First-principles data

GGA-PBEsol run on Sn2GePb5 (P3m1) finished: cell length a = 4.707 Å, unit-cell edge length c = 30.94 Å, density ρ = 7.530 g/cm3, ⟨d_NN⟩ = 2.848 Å, distance from germanium to the closest atom in its first coordination shell = 2.751 Å, longest Ge bond length in the first coordination shell = 2.813 Å
GGA-PBE run on Si2GeSn (P3m1) finished: cell length a = 4.112 Å, unit-cell edge length c = 6.790 Å, density ρ = 4.133 g/cm3, ⟨d_NN⟩ = 2.452 Å, distance from silicon to the closest atom in its first coordination shell = 2.375 Å, longest Si bond length in the first coordination shell = 2.565 Å
GGA-PBE run on TaZrCSi (R3m) finished: cell length a = 3.224 Å, unit-cell edge length c = 20.11 Å, density ρ = 8.592 g/cm3, ⟨d_NN⟩ = 2.356 Å
GGA-PBEsol run on TeMoSe6 (P4/mmm), at 5 GPa finished: cell length a = 4.973 Å, unit-cell edge length c = 10.02 Å, density ρ = 4.675 g/cm3, ⟨d_NN⟩ = 2.441 Å, mean distance between the selenium site and the 2 closest atoms = 2.492 Å